Calculated properties

According to r2SCAN+rVV10, the (101) surface of Cu2MgSiTe4 (space group I-42m) (ending in half a plane of Mg over Te) has a specific surface energy of 0.6 J/m².
According to r²SCAN, the (31-2) surface plane of Bi2MgS4 (space group #12) (outermost layer S, subsurface Bi) has a specific surface energy of 0.3 J/m².
At the r²SCAN level, the (001) surface plane of La4Pt2Bi (space group #63) (outermost layer half a plane of LaBi, subsurface La) shows a specific surface energy of 0.8 J/m².
According to r²SCAN, the (101) surface plane of Ti4NiPd (space group #123) (outermost layer 2 Ti, subsurface NiPd) has a specific surface energy of 2.3 J/m².
At the r²SCAN level, the (110) surface plane of ScB4 (space group #127) (outermost layer half a plane of Sc2B2, subsurface B) shows a specific surface energy of 2.7 J/m².
At the r²SCAN level, the (100) surface of CeN (space group Fm-3m) (ending in CeN over CeN) shows a specific surface energy of 0.9 J/m².
At the r2SCAN+rVV10 level, the (100) surface plane of MgAl2Te4 (space group #82) (outermost layer Te, subsurface half a plane of Te and MgAl2) shows a specific surface energy of 0.6 J/m².
According to r2SCAN+rVV10, the (110) surface of PbTe3 (space group P4/mmm) (ending in PbTe3 over PbTe3) has a specific surface energy of 0.3 J/m².
At the r²SCAN level, the (100) surface plane of Nb3P (space group #82) (outermost layer Nb, subsurface P and Nb) shows a specific surface energy of 2.4 J/m².
At the r²SCAN level, the (21-1) surface plane of GeSi15 (space group #2) (outermost layer GeSi15, subsurface GeSi15) shows a specific surface energy of 1.6 J/m².
At the r²SCAN level, the (001) surface plane of BaAg2GeS4 (space group #121) (outermost layer half a plane of Ag, subsurface 2 S) shows a specific surface energy of 0.3 J/m².
At the r2SCAN+rVV10 level, the (100) surface plane of Sr2ScAlSe5 (space group #36) (outermost layer Sr2ScAlSe5, subsurface Sr2ScAlSe5) shows a specific surface energy of 0.9 J/m².